Calculated properties

Crystal	System	Functional	Remark	Result
4H-SiC(0001) with a monolayer of OH (one on each top Si site)	surface O atom (bonded to Si; accepting an H bond from N, accepting 2 H bonds from O; level with the adsorbate-free surface's top heavy atom) beside reacted Zr(NMe2)4 (turned into C8H26N4Zr (with H2 from the slab, on O)), coverage = 1.02/nm2	HSE06 ΔSCF on r2SCAN+rVV10 geometries	its lab check passed, but had no case like this; an idealized termination; other products may be lower	O 1s BE (vs. E_vac of the adsorbate-free surface, one-point calibration to experiment) 533.92 eV
clean (110)-oriented RuAl surface	O atom (in C8H10O2Ru; bonded to C, and to Ru of the surface; one of 2 alike) of reacted tricarbonyl(2,3-dimethylbutadiene)ruthenium (split into C8H10O2Ru (on Al and Ru) and CO (on Ru)), coverage = 1.00/nm2	PBEsol ΔSCF on r2SCAN+rVV10 geometries	its lab check passed, but had no case like this; other products may be lower	Fermi-referenced O 1s XPS binding energy calibrated to a single measured peak 530.90 eV
dried a-SiO2 slab with a free OH coverage of 1.4 nm⁻² and strained Si exposed at the surface	O atom (in CH3O3S; bonded to S, and to Si of the surface) of reacted MeSO3H (split into CH3O3S (on Si) and H (on O)), coverage = 0.69/nm2	PBEsol ΔSCF on r2SCAN+rVV10 geometries	its lab check passed, but had no case like this; one small patch, and a learned potential made the glass; the surface is metastable, as it has a lower form; other products may be lower	O 1s BE (vs. E_vac of the adsorbate-free surface, one-point calibration to experiment) 539.34 eV; O 1s BE shift from the substrate signal 1.16 eV
(0001)-oriented α-Al2O3 with its surface hydroxylated to 15.3 bridging OH per nm²	surface O atom (bonded to H and Al, and to Sn of the adsorbate; donating an H bond to O; 0.7 Å above the adsorbate-free surface's top heavy atom) beside intact adsorbed SnF4, coverage = 0.73/nm2	PBEsol ΔSCF on r2SCAN+rVV10 geometries	its lab check passed, but had no case like this; at best metastable, as a reacted form is lower; a bond of the surface opens	O 1s BE (vs. E_vac of the adsorbate-free surface, one-point calibration to experiment) 535.88 eV; O 1s BE shift from the substrate signal 1.54 eV
(OH + H)/Si(100)-(2×1) (one pair per dimer, all OH on one side of the row)	surface O atom (bonded to H and Si, and to Mg of the adsorbate; donating an H bond to O; level with the adsorbate-free surface's top heavy atom) beside intact adsorbed MgCp2, coverage = 0.85/nm2	HSE06 ΔSCF on r2SCAN+rVV10 geometries	its lab check passed, but had no case like this	O 1s BE (vs. E_vac of the adsorbate-free surface, one-point calibration to experiment) 536.66 eV
bare (-111) surface of monoclinic HfO2	surface O atom (bonded to O and 3 Hf; 2.2 Å below the adsorbate-free surface's top heavy atom) beside reacted F2 (split into 2 × F (on Hf)), coverage = 0.76/nm2	r2SCAN ΔSCF on r2SCAN+rVV10 geometries	its lab check passed, but had no case like this; other products may be lower; less sure, as electrons probably drifted into a level that the hole pulls down	O 1s BE (vs. E_vac of the adsorbate-free surface, one-point calibration to experiment) 537.94 eV; O 1s BE shift from the substrate signal 2.45 eV; O 1s final-state shift vs. the substrate line 0.26 eV
O(2×1)/Mo(110) with threefold-hollow adsorption at θ_O = 0.5	surface O atom (bonded to 3 Mo, and to Al of the adsorbate; 0.1 Å above the adsorbate-free surface's top heavy atom) beside intact adsorbed AlMe3, coverage = 0.89/nm2	PBEsol ΔSCF on r2SCAN+rVV10 geometries	its lab check passed, but had no case like this; at best metastable, as a reacted form is lower	Fermi-referenced O 1s XPS binding energy calibrated to a single measured peak 531.03 eV
clean amorphous InGaZnO4	surface O atom (bonded to Ga, Zn and In, and to In of the adsorbate; 1.9 Å below the adsorbate-free surface's top heavy atom) beside intact adsorbed In(NMe2)3, coverage = 0.86/nm2	r2SCAN ΔSCF on r2SCAN+rVV10 geometries	its lab check passed, but had no case like this; one small patch, and a learned potential made the glass	O 1s BE (vs. E_vac of the adsorbate-free surface, one-point calibration to experiment) 536.04 eV; O 1s BE shift from the substrate signal 0.00 eV; O 1s initial-state shift vs. the substrate line 0.08 eV; O 1s final-state shift vs. the substrate line -0.08 eV
monoclinic HfO2(010) between Mo(110) electrodes	O atom (bonded to 2 Hf at 2.09 to 2.72 Å and 3 Mo at 2.12 to 2.16 Å; 1.4 Å outside the electrode's outer plane) in a stack	r2SCAN ΔSCF	atoms' shifts narrowly missed their lab check; one small model of the interface; the oxide's binding energies are probably too high	XPS binding energy of O 1s with respect to the Fermi level, calibrated to a single experimental line 531.14 eV
Ir(111) (clean surface)	O atom (in CO; bonded to C; one of 2 alike) of reacted Mo(CO)6 (split into C4MoO4 (on Ir) and 2 × CO (on Ir)), coverage = 0.98/nm2	RPBE ΔSCF on r2SCAN+rVV10 geometries	its lab check passed, but had no case like this; other products may be lower	Fermi-referenced O 1s XPS binding energy calibrated to a single measured peak 532.00 eV
orthorhombic Hf0.5Zr0.5O2 between TiN(111) electrodes with 5.6 more O per nm²	O atom (bonded to 2 Zr at 2.08 to 2.28 Å and 2 Hf at 2.16 to 2.21 Å; 2.4 Å from the defect's centre; 4.1 Å into the orthorhombic Hf0.5Zr0.5O2 from the electrode's outer plane that the polarization points away from) at an O vacancy (3.8 Å into the orthorhombic Hf0.5Zr0.5O2 from the electrode's outer plane that the polarization points away from) in a stack	LAK ΔSCF on r2SCAN geometries	atoms' shifts narrowly missed their lab check; one small model of the interface; the oxide has a head-to-head domain wall; the oxide's binding energies are probably too high	XPS binding energy of O 1s with respect to the Fermi level, calibrated to a single experimental line 531.78 eV
(-111)-oriented monoclinic ZrO2 after surface hydroxylation (4.5 × 10¹⁴ OH/cm² in bridging sites)	surface O atom (bonded to 2 H and Zr; donating an H bond to S; 0.5 Å above the adsorbate-free surface's top heavy atom) beside reacted MeSH (split into CH3S (on Zr) and H (on O)), coverage = 0.75/nm2	HSE06 ΔSCF on r2SCAN+rVV10 geometries	its lab check passed, but had no case like this; other products may be lower	O 1s BE (vs. E_vac of the adsorbate-free surface, one-point calibration to experiment) 537.83 eV; O 1s BE shift from the substrate signal 3.20 eV
(111) facet of MgO, hydroxylated to 13.1 bridging OH per nm²	surface O atom (bonded to 3 Mg, and to Ti of the adsorbate; 0.4 Å above the adsorbate-free surface's top heavy atom) beside intact adsorbed TiCl4, coverage = 1.09/nm2	PBEsol ΔSCF on r2SCAN+rVV10 geometries	its lab check passed, but had no case like this; a bond of the surface opens	O 1s BE (vs. E_vac of the adsorbate-free surface, one-point calibration to experiment) 533.31 eV; O 1s BE shift from the substrate signal 0.95 eV
hydroxylated wurtzite ZnO(0001), with 5.6 bridging OH per nm²	surface O atom (bonded to 4 Zn; 2.1 Å below the surface's top heavy atom; one of 6 alike)	r2SCAN ΔSCF on r2SCAN+rVV10 geometries	the slab has an unscreened polarization field	O 1s photoelectron peak position on a vacuum-referenced binding-energy scale calibrated with one experimental line 533.06 eV; O 1s final-state shift vs. the substrate line 0.19 eV
SiO2 on the polar planes of SiC (4H polytype)	mean line of the regular O atoms inside the amorphous SiO2 in a stack	HSE06 ΔSCF	one small model of the interface	BE(O 1s) from the valence-band edge E_V of 4H-SiC after calibration against a single measured line 530.75 eV